First-principles data

crystal  symmetry  case  functional  computed band gap [eV]
SnSi6C7  R3m, #160  pressurized to 8 GPa  PBEsol  0.43